Calculated properties

With PBE0-D3(BJ)/SMD//B3LYP-D4, we obtain for the aqueous cleavage of the In-O bond of In(OH)2(H2O)-OZn(OH)(H2O)2 (a cluster model of an oxide of In, Ga, Zn or Sn, such as IGZO or ITO) by acid hydrolysis with H3O⁺ (explicit solvation by 3 extra waters, 1 molar etchant, hydrolytic mechanism) (remark: this method missed its lab check; includes the metal's uptake of water; the metal may hold too few waters; forms with a further bridge, which can be much lower, were left out) a Gibbs energy of the reactant complex relative to the separated reactants (25 °C) of -46.9 kJ/mol, a Gibbs energy of the transition state relative to the separated reactants (In-O breaks, 25 °C) of -3.8 kJ/mol and a Gibbs energy of the product complex relative to the separated reactants (25 °C) of -30.5 kJ/mol.
With LC-ωPBE-D3(BJ)/SMD//B3LYP-D4, we obtain for the aqueous-phase HOCl oxidation of the Si(OH)₃-SiH₃ cluster model of Si at its Si-Si bond (one-step oxidation pathway at c_etchant = 1 M, model with 3 additional explicit H₂O) (remark: this method missed its lab check) a Gibbs energy of the reactant complex relative to the separated reactants (25 °C) of 21.6 kJ/mol, a Gibbs energy of the transition state relative to the separated reactants (2 Si-O bonds form, Si-Si breaks, O-Cl breaks and 3 H transfers, 25 °C) of 78.5 kJ/mol and a Gibbs energy of the product complex relative to the separated reactants (25 °C) of -459.8 kJ/mol.